Computed values

At the r²SCAN level, a Ga atom (with a share of the trapped electrons; neighbours O at 1.85, 1.98, 2.03 and 2.05 Å; nearest metal Ga at 2.55 Å; 2.21 Å from the defect) at an O vacancy holding one H (charge -1; as H on metal; the missing O was bonded to 3 Ga; nearest metals Ga at 2.1 Å, Ga at 2.2 Å, Ga at 2.3 Å, Ga at 3.1 Å and Ga at 3.7 Å) in a-In-Ga-O (cation ratio In:Ga = 1:5) (remark: such values missed their lab check; a learned potential made the glass; metals trap two of the electrons, and in HSE06 such forms are almost never as stable as charge +1; includes a lasting rearrangement of the glass) shows a ⁷¹Ga C_Q of -24.0 MHz and an asymmetry parameter η of the electric field gradient tensor of 0.49. At the LAK on r2SCAN geometries level, an O atom (bonded to 4 In; 3.92 Å from the defect) at interstitial H (charge -1; as a hydroxyl; nearest metals In at 2.7 Å, In at 2.7 Å, In at 2.8 Å, In at 3.0 Å and In at 3.1 Å) in amorphous In2O3 (remark: such values missed their lab check; a learned potential made the glass; it may ionize in a larger cell; metals trap two of the electrons, and in HSE06 such forms are almost never as stable as charge +1) shows a ¹⁷O quadrupole coupling constant (C_Q) of 2.47 MHz.